First-principles data

| compound | space group | system | theory | remark | result |
|---|---|---|---|---|---|
| amorphous Si3N4 with 4.3 NH2 and 4.3 NH per nm² | - | reaction N-H* + SiMe3(NMe2) → N-SiMe3* + HNMe2 (first ligand exchange), surface cell area 1.16 nm² | RPBE//r2SCAN+rVV10 | not checked against measurements; its edge-sharing tetrahedra may be unusually reactive; one patch of a glass that a learned potential made | E_rxn (separated products vs. separated reactants) 0.05 eV; reaction energy from separated reactants to adsorbed products, before desorption 0.38 eV; desorption energy E_des (gaseous product) -0.33 eV |
| an isolated pair of neutral B and Hf atoms | - | lowest electronic state found, head-on collision, by centre-of-mass energy | scalar-relativistic MP2 | not checked against measurements; lacks spin-orbit coupling, which matters here | minimum internuclear distance at a collision energy of 3 eV 1.426 Å; minimum internuclear distance at a collision energy of 30 eV 1.046 Å; minimum internuclear distance at a collision energy of 100 eV 0.816 Å; minimum internuclear distance at a collision energy of 300 eV 0.608 Å |
| LiSr2Ge3 | Fddd | r2SCAN structure, axes a < b < c | r2SCAN + spin-orbit coupling + Boltzmann transport with a constant mean free path | the same calculation in r2SCAN missed its lab check; its Fermi surface is small, so slight doping could change this greatly; so anisotropic that a polycrystal's value can lie far from the mean | ordinary low-field Hall coefficient R_H for B ∥ a at 295 K (negative for electrons) 128 ×10⁻¹⁰ m³/C; weak-field ordinary Hall coefficient at 295 K with the magnetic field along the b axis 71.4 ×10⁻¹⁰ m³/C; low-field ordinary Hall coefficient R_H at 295 K for B ∥ c -136 ×10⁻¹⁰ m³/C; direction-averaged initial slope dρ_H/dB of the ordinary Hall resistivity at 295 K (negative if electron-like) 21.3 ×10⁻¹⁰ m³/C |
| amorphous HfO2 with 6.7×10¹⁴ OH/cm² | - | reaction C4H10N* + H* → BuNH2 at a full inhibitor layer of butylamine (bound by BuNH2 + OH* → C4H10N* + H2O; 4.2 per nm²), 1.19 nm² surface unit cell | transition-state theory on ωB97M-V//r2SCAN+rVV10 | r2SCAN+rVV10 missed its lab check on layers' densities and losses; one patch of a glass that a learned potential made | Arrhenius activation energy of the forward reaction at 250 °C 0.73 eV; log10 of the forward rate coefficient in s⁻¹ at 250 °C 5.6; log10(k_−1/s⁻¹) for the reverse step at 250 °C 8.2; Arrhenius-form activation energy for release of the gaseous product from the surface at 250 °C 0.89 eV; 250 °C desorption rate constant of the gaseous product, as log10(k/s⁻¹) 9.5 |
| amorphous phase of In-Ga-Zn-O with 2:2:1 cation stoichiometry | - | O atom (bonded to 2 In and 1 Ga; 3.05 Å from the defect) at interstitial H (charge -1; as a hydroxyl; nearest metals Ga at 2.3 Å, In at 2.4 Å, In at 2.4 Å, Zn at 2.5 Å and Ga at 2.5 Å) | HSE06 on r2SCAN geometries | such values missed their lab check; a learned potential made the glass; it may ionize in a larger cell; metals trap two of the electrons, and in HSE06 such forms are almost never as stable as charge +1 | ¹⁷O quadrupole coupling C_Q (eQV_zz/h) 3.61 MHz |
| electron-impact fragmentation of SbBr2 gas into the cation SbBr⁺ and the atomic anion Br⁻ | - | - | B2GP-PLYP-D3(BJ)//ωB97X-D3(BJ) | not checked against measurements | 0 K thermochemical threshold energy 7.60 eV |
| gas-phase protolytic ligand exchange between TaF5 and (CH3)3CNH2 forming Ta((CH3)3CNH)F4 and HF | - | - | ωB97X-D3(BJ) | - | reacting Ta-F bond length in reactant 1 1.85 Å; Mayer bond order (MBO) of the reactive Ta–F bond in the first reactant 1.07; Hirshfeld atomic charge on tantalum in reactant 1 1.04 e; reacting H-N bond distance in reactant 2 1.02 Å; MBO(H–N) for the reacting bond in the second reactant 0.99 |
| elementary step NHNH* → 2NH* on the Mo(111) surface | - | - | rev-vdW-DF2 | not checked against measurements | ΔE_rxn (species adsorbed separately) -2.08 eV |
| amorphous oxide of Ga and Zn in the atomic ratio 1:5 | - | O atom (neighbours Ga at 1.87 Å (which has 4 O), Zn at 1.90 Å (3 O), Zn at 2.01 Å (5 O), Zn at 2.20 Å (5 O); 3.04 Å from the defect) at an O vacancy (charge +1; the missing O was bonded to 4 Zn; nearest metals Zn at 1.8 Å, Zn at 1.9 Å, Zn at 2.0 Å, Zn at 2.4 Å and Zn at 3.1 Å) | r2SCAN meta-GGA | not checked against measurements; a learned potential made the glass; this form is never the stable one in HSE06 | isotropic component of the ¹⁷O hyperfine tensor -34.2 MHz; smallest-magnitude ¹⁷O A-tensor principal component -23.9 MHz; intermediate-magnitude principal component of the oxygen-17 hyperfine interaction -24.0 MHz; principal ¹⁷O hyperfine coupling constant of largest magnitude -54.7 MHz |
| bare Si0.5Ge0.5(100), with buckled dimers (p(2×2)) | - | methylsilane adsorbed, 1.22 nm² cell, gas at 10 Pa | transition-state theory on optB88-vdW//r2SCAN+rVV10 | not checked against measurements; one random arrangement of the alloy | log10 of the equilibrium fractional coverage of the molecular (non-dissociated) precursor state at 250 °C, ignoring its reactions -6.6 |
| orthorhombic V2P (vanadium phosphide) | Pnma | r2SCAN cell and atomic positions, with c > a > b | r2SCAN meta-GGA | - | ballistic conductance per unit area across the (001) plane 0.570 ×10¹⁵ S/m²; ballistic conductance per unit area across the (100) plane 0.676 ×10¹⁵ S/m²; ballistic conductance per unit area across the (010) plane 0.580 ×10¹⁵ S/m²; ballistic conductance per unit area across the (110) plane 0.600 ×10¹⁵ S/m²; ballistic conductance per unit area across the (101) plane 0.635 ×10¹⁵ S/m²; ballistic conductance per unit area across the (011) plane 0.579 ×10¹⁵ S/m² |
| initially bare α-quartz SiO2(0001), closed by siloxane bridges, after adsorbing 7.0 HBr per nm² | - | reaction HBr(g) → HBr(surface, split or whole), 1.44 nm² cell | RPBE//r2SCAN+rVV10 | not checked against measurements; a rebuilt layer, which a real surface needn't reach | coverage-averaged reaction energy, 0 → this coverage -0.10 eV; interval-averaged reaction energy (coverage from 4.9/nm² to the current coverage) 0.43 eV |